Calculated properties

Li2TaO3 [C2/m], neutral Ta vacancy, 36-atom cell
functional: WC
calculated largest energy gap near the Fermi level: 3.537 eV
calculated electronic gap between occupied and empty levels: 0.000 eV

Th2Ge [I4/mcm], (101) surface, 9.3 Å film
functional: DFT-r2SCAN
electronic density of states near the Fermi level (within about 0.2 eV): 0.971 states/eV per atom

cubic In3Se4 [#227]
functional: DFT (LDA)
electronic density of states near the Fermi level (within about 0.4 eV): 0.307 states/eV per atom

orthorhombic SrAuGa2Sn [#44], (100) facet, 4.4 Å thick layer
functional: DFT-r2SCAN
average nearest-neighbor distance: 2.725 Å
separation of the film's two opposite outermost atomic planes: 2.690 Å
minimum atomic pair distance r_min: 2.552 Å

monoclinic Al8As3Sb5 [#6], P_{Sb} (site 2 of 4), 1 out of 20
functional: DFT-r2SCAN
calculated largest energy gap near the Fermi level: 1.139 eV
calculated electronic gap between occupied and empty levels: 1.139 eV

orthorhombic Sc2Pt2Ga [#71], (100) facet, 6.3 Å thick layer
functional: DFT-PBEsol
electronic density of states near the Fermi level (within about 0.2 eV): 0.975 states/eV per atom

zinc molybdenum oxide (ZnMoO4), Cd_{Zn} in a sheet, 1 out of 6
functional: DFT-HSE06
calculated largest energy gap near the Fermi level: 4.448 eV
calculated electronic gap between occupied and empty levels: 4.448 eV

rhombohedral lutetium sesquioxide (Lu2O3) [#167], (0001) facet, 9.8 Å thick layer
functional: r2SCAN+D3(BJ)
calculated Eg: 2.37 eV
experiment: bulk Lu2O3 (Ia-3): band gap 5.5 eV